Simulation summary

AlInPAs [R3m] by r²SCAN => V/N 24.3 Å³ per atom
Pb2Ta2Ca [P4/nmm] by GGA-PBE (remark: doubtful: it includes the strain energy of another functional's geometry) => ΔEf 0.64 eV atom⁻¹
LaCoAl2 [Cmmm], +2% biaxial strain in the (001) plane by GGA-PBE => distance from aluminum to the furthest atom in its first coordination sphere 2.680 Å, strain perpendicular to the (001) plane -3.343 %
GaSc3N4 [R-3m], biaxially strained by -3.6% in the (0001) plane by GGA-PBEsol => energy difference ΔE with respect to the unstrained lattice 47.78 meV/atom, ⟨σ∥⟩ (tension positive) -20.71 GPa
ferroelectric NbLiO3, [11-20] axis strained uniaxially by -3% by PBE0@PBE => computed band gap 6.07 eV [measured: unstrained NbLiO3 (trigonal, R3c): band gap = 4.2 eV (single crystal)]
Fe3PdN [Pm-3m], +3% biaxial strain in the (001) plane by GGA-PBEsol => D_calc 8.399 g/cc, average nearest-neighbor distance ⟨dNN⟩ 2.066 Å, shortest Fe–neighbor distance in the first coordination shell 1.859 Å, distance from iron to the furthest atom in its first coordination sphere 1.957 Å, strain perpendicular to the (001) plane -2.153 %
In5B2Sb7 [R3m] by GGA-PBE => ΔEf 0.25 eV atom⁻¹
AlBN2 [P3m1], ε_biax = -2.4% in the (0001) plane, all other strains zero by GGA-PBEsol => static k value 9.5
zincblende HgSe [F-43m] by PBE0 => computed minimum direct band gap 0.530 eV [measured: band gap = 0.0 eV (zero-gap material)]
SnMg4N4 [P-43m] by GGA-PBE => hole effective mass mh* harmonically averaged over directions 2.248 m0, polycrystalline shear modulus in the Voigt-Reuss-Hill approximation 77.29 GPa, VRH-averaged elastic modulus E 187.6 GPa, elastic modulus C11 216.2 GPa, elastic modulus C12 55.86 GPa
SnGeSi6 [Cm], ordering with Cm symmetry, 67% of pairs unlike by GGA-PBE => ΔEf 0.08 eV atom⁻¹
In8N7As [Cm] by GGA-PBE (remark: doubtful: the k-mesh, or the interpolation on it, may be too coarse) => V/N 17.4 Å³ per atom
PbSrZrSnO6 [F-43m] by r²SCAN+rVV10 (remark: doubtful) => CBM effective mass 0.39 m0
Si5C3 [Pm], [100] axis strained uniaxially by -1% by rev-vdW-DF2 => near-Fermi-level density of states (DOS, window half-width ≈ 0.2 eV) 0.124 states/eV per atom, energy difference ΔE with respect to the unstrained lattice 1.211 meV/atom, uniaxial tensile stress (negative in compression) -3.053 GPa
ScIn3O6 [R3], -1% uniaxial strain along [0001] by GGA-PBEsol => energy difference ΔE with respect to the unstrained lattice 0.684 meV/atom, uniaxial tensile stress (negative in compression) -1.537 GPa
AgNb [Pmma] by r²SCAN => V/N 17.4 Å³ per atom